{"compound": "actinium iridium hydride (AcIrH4)", "space_group": "C2/c, no. 15", "method": "r2SCAN", "elastic stiffness C46 [GPa]": -3.4}
{"compound": "LuMo6Se8", "space_group": "R-3", "method": "r2SCAN", "elastic stiffness C15 [GPa]": 4.6}